Computed values

MnCdTe2 [#160], on the lattice of MnHgTe2 by LDA → magnetic moment 1.25 Bohr magnetons per atom
HfSnO4 [#18] by LAK → electron band mass 0.40 m_0
ordered Mg0.25Zn0.75Se0.5Te0.5 [#156], +1.6% biaxial strain in the (0001) plane by HSE06 → calculated minimum direct band gap 1.709 eV
AgY2Ge2 [#127], +2% biaxial strain in the (100) plane by r²SCAN (remark: doubtful: the average over energy may be far from the value at the Fermi level itself, and can even change the other way) → mean density of states in a window of roughly ±0.2 eV centred on E_F 0.462 states/eV per atom
TiSi [#65], +1.5% biaxial strain in the (001) plane by GGA-PBE → atomic volume 14.8 A^3/atom
ordered PtNiGe0.5Si1.5 [#6], +1.6% biaxial strain in the (001) plane by GGA-PBEsol → atomic volume 13.9 A^3/atom
MnNBr [P-6m2] by rVV10 (remark: not the ground state) → atomic volume 18.9 A^3/atom
ordered In0.4Ga0.4Al0.2N [#160] by PET-OMat-S (machine-learned potential) → G_Hill 80.75 GPa, Young's modulus E in the Hill approximation 204.4 GPa
WReS4 [#164] by PET-OMAD-S (machine-learned potential) (remark: doubtful: it includes the strain energy of another functional's geometry) → ΔE_f -0.63 eV/atom
ScB7N8 [#8] by r²SCAN+rVV10 → calculated minimum direct band gap 1.410 eV
ZnSiN2 [#160] by MACE-MPA-0 (machine-learned potential) → K_0 163 GPa
wurtzite GaAs, +6.75% shear strain between [11-20] and [1-100] by HSE06@PBE → calculated energy gap 0.93 eV [experiment: GaAs (phase not stated): band gap = 1.42 eV (approximate, undoped)]